Calculated properties

| Crystal | Space group | System | Theory | Calculated E_gap [eV] | measured |
|---|---|---|---|---|---|
| Ni5CuP | P4/mmm | - | HSE06 | 0.00 | - |
| FeNiPd2 | P4/mmm, tetragonal | +2% biaxial strain in the (001) plane | r2SCAN | 0.00 | - |
| cinnabar (HgS) | P3221 | +3% shear strain between [1-100] and [11-20] | QSGW | 3.04 | unstrained HgS (P3121): band gap 2.1 eV (red form) |
| Cd4S4SeZn | P1, triclinic | -1% uniaxial strain along [010] | HSE06 | 2.11 | - |
| AlCl6Y | C2, monoclinic | -2% biaxial strain in the (001) plane | B3LYP | 6.30 | - |
| Sc2Al6AsP3 | Amm2 | - | TM | 0.00 | - |
| B2 CoAl | Pm-3m | - | WC | 0.00 | band gap 0 eV (metallic, no gap) |
| B2N3Sc | P6_3/m, hexagonal | - | evGW0@r2SCAN | 2.46 | - |